Relaxed structures from a DFT study of a free-standing (110) film of 8 cation layers cut from monoclinic (P21/c) Hf0.5Zr0.5O2; Hf and Zr in alternate planes, with 3 × (O added as a peroxide) on each face per 38 Å² cell

They can include metastable forms, forms that only their symmetry keeps from distorting, and reference structures, such as a clean host or a free molecule. Many lattices were held, and may come from another functional. Learned potentials proposed many of the starting structures, and made any amorphous part.

A film (8 Hf, 38 O and 8 Zr atoms), relaxed in r2SCAN+rVV10:
54
Lattice="5.2694 0 0 -0.8172 7.2492 0 0 0 29.5" pbc="T T F"
O 4.336 5.333 7.012
O 2.737 2.925 7.959
O -0.273 6.214 7.999
O 2.78 1.483 8.164
O 0.131 2.166 8.458
Zr 4.504 4.02 8.548
O 2.169 6.247 8.458
Hf 4.51 0.41 8.825
O 3.062 5.577 9.431
O 0.859 4.194 9.808
Zr 1.843 2.338 9.915
O 0.687 0.431 10.352
O 3.634 3.355 10.378
Hf 1.216 6.063 10.396
O 3.312 0.579 10.59
O -0.281 5.508 11.942
O 1.846 2.73 12.033
O 2.367 5.593 12.007
Zr 4.593 0.052 12.212
Hf 3.665 3.818 12.342
O 4.542 2.026 12.744
O 1.144 0.337 13.315
Zr 1.107 5.725 13.738
Hf 1.069 2.316 13.873
O 2.953 6.888 14.043
O -0.171 4.069 14.098
O 2.469 3.992 14.154
O 2.363 1.846 15.537
O 5.006 1.767 15.604
O 1.08 6.24 15.699
Zr 3.762 3.555 15.824
Hf 3.71 0.144 16.006
O 3.718 5.549 16.371
O 0.319 3.86 16.945
Zr 1.148 2.033 17.342
Hf 0.225 5.824 17.499
O 2.467 0.254 17.731
O 2.994 3.133 17.683
O 5.102 0.332 17.787
O 1.51 5.285 19.128
O 1.157 2.565 19.31
O 4.124 5.327 19.26
Zr 2.796 7.035 19.42
Hf 2.953 3.529 19.753
O 3.935 1.716 19.878
O 1.698 0.332 20.261
Zr 0.271 5.405 20.841
Hf 0.301 1.893 21.093
O 4.64 3.677 21.28
O 4.079 6.839 21.342
O 1.63 6.925 21.341
O 2.031 4.362 21.529
O 2.042 2.913 21.728
O 5.129 0.476 22.488

A film (8 Hf, 38 O and 8 Zr atoms), relaxed in r2SCAN+rVV10:
54
Lattice="5.2694 0 0 -0.8172 7.2492 0 0 0 29.3" pbc="T T F"
O 0.117 1.347 7.01
O 3.002 5.709 7.479
O 2.821 2.853 7.715
O 2.853 1.443 8.092
O 0.189 2.201 8.218
Zr 4.407 4.11 8.444
O 0.071 6.018 8.4
Hf 4.637 0.228 8.511
O 2.863 5.569 8.946
O 0.81 4.016 9.721
Zr 1.905 2.279 9.772
O 0.627 0.511 10.239
O 3.633 3.383 10.174
Hf 1.079 6.034 10.162
O 3.264 0.433 10.317
O -0.3 5.511 11.724
O 2.367 5.522 11.767
O 1.948 2.628 11.883
Zr 4.55 0.046 11.975
Hf 3.671 3.818 12.19
O 4.572 2.017 12.511
O 1.105 0.297 13.144
Zr 1.115 5.717 13.517
Hf 1.071 2.279 13.676
O 2.922 6.886 13.822
O -0.166 4.052 13.882
O 2.475 3.976 13.971
O 2.361 1.822 15.344
O 5 1.748 15.405
O 1.097 6.199 15.498
Zr 3.763 3.534 15.635
Hf 3.709 0.117 15.798
O 3.734 5.534 16.158
O 0.317 3.837 16.751
Zr 1.148 2.012 17.144
Hf 0.233 5.806 17.294
O 2.474 0.234 17.528
O 2.991 3.121 17.485
O 5.108 0.311 17.587
O 1.514 5.268 18.928
O 1.163 2.546 19.112
O 4.128 5.309 19.061
Zr 2.801 7.019 19.221
Hf 2.956 3.514 19.556
O 3.94 1.701 19.676
O 1.705 0.317 20.063
Zr 0.276 5.39 20.64
Hf 0.305 1.877 20.894
O 4.645 3.662 21.082
O 4.085 6.826 21.142
O 1.636 6.908 21.142
O 2.035 4.346 21.33
O 2.047 2.897 21.528
O 5.134 0.46 22.29

A film (8 Hf, 38 O and 8 Zr atoms), relaxed in r2SCAN+rVV10:
54
Lattice="5.2694 0 0 -0.8172 7.2492 0 0 0 29.5" pbc="T T F"
O 4.322 5.328 6.998
O 2.728 2.92 7.944
O -0.283 6.208 7.983
O 2.771 1.478 8.149
O 0.122 2.161 8.444
O 2.158 6.242 8.445
Zr 4.494 4.015 8.533
Hf 4.5 0.405 8.811
O 3.052 5.573 9.419
O 0.849 4.189 9.795
Zr 1.833 2.332 9.9
O 0.677 0.426 10.339
O 3.622 3.352 10.362
Hf 1.205 6.057 10.384
O 3.301 0.574 10.575
O -0.293 5.504 11.928
O 1.839 2.721 12.018
O 2.354 5.589 11.996
Zr 4.582 0.047 12.196
Hf 3.656 3.815 12.327
O 4.534 2.024 12.724
O 1.125 0.329 13.314
Zr 1.097 5.723 13.733
Hf 1.057 2.315 13.854
O 2.935 6.894 14.026
O 2.461 3.991 14.135
O -0.178 4.066 14.085
O 2.346 1.841 15.512
O 4.989 1.768 15.597
O 1.101 6.201 15.706
Zr 3.745 3.567 15.813
Hf 3.698 0.13 15.99
O 3.735 5.56 16.357
O 0.274 3.842 16.979
Zr 1.139 2.024 17.302
Hf 0.257 5.801 17.531
O 2.895 3.207 17.63
O 2.445 0.301 17.725
O 5.115 0.312 17.762
O 1.55 5.381 19.16
O 1.201 2.46 19.336
O 4.189 5.293 19.258
Zr 2.916 7.042 19.343
Hf 2.916 3.552 19.714
O 4.017 1.838 19.771
O 1.938 0.263 20.569
Hf 0.414 1.735 21.036
Zr 0.176 5.594 21.014
O 3.919 7.086 21.107
O 4.607 3.6 21.302
O 1.959 4.362 21.391
O 1.988 2.953 21.79
O 1.779 0.197 22.037
O 4.692 4.455 22.502

A film (8 Hf, 38 O and 8 Zr atoms), relaxed in r2SCAN+rVV10:
54
Lattice="5.2694 0 0 -0.8172 7.2492 0 0 0 29.3" pbc="T T F"
O 0.102 2.927 7.014
O 2.897 5.921 7.498
O 2.726 2.926 7.842
O 2.866 1.477 7.944
O 0.199 2.101 8.22
Zr 4.465 4.132 8.394
O 0.013 6.126 8.395
Hf 4.521 0.275 8.598
O 2.834 5.565 8.939
O 0.826 4.087 9.713
Zr 1.907 2.335 9.753
Hf 1.046 6.072 10.148
O 3.659 3.372 10.186
O 3.255 0.479 10.282
O 0.591 0.579 10.251
O -0.312 5.556 11.719
O 2.357 5.588 11.758
O 1.907 2.697 11.87
Zr 4.546 0.088 12
Hf 3.653 3.857 12.162
O 4.532 2.051 12.541
O 1.097 0.344 13.135
Zr 1.104 5.753 13.514
Hf 1.053 2.33 13.672
O 2.914 6.917 13.831
O -0.185 4.099 13.875
O 2.453 4.022 13.965
O 2.34 1.865 15.337
O 4.981 1.792 15.403
O 1.07 6.248 15.492
Zr 3.74 3.579 15.626
Hf 3.687 0.163 15.802
O 3.706 5.575 16.16
O 0.295 3.882 16.743
Zr 1.122 2.055 17.137
Hf 0.207 5.848 17.289
O 2.446 0.277 17.526
O 2.967 3.162 17.478
O 5.081 0.355 17.583
O 1.485 5.311 18.923
O 1.134 2.588 19.106
O 4.099 5.352 19.056
Zr 2.772 7.061 19.219
Hf 2.927 3.556 19.549
O 3.911 1.743 19.671
O 1.677 0.359 20.06
Zr 0.245 5.431 20.634
Hf 0.277 1.919 20.888
O 4.615 3.703 21.076
O 1.607 6.948 21.138
O 4.056 6.868 21.138
O 2.005 4.388 21.324
O 2.018 2.939 21.522
O 5.11 0.502 22.286
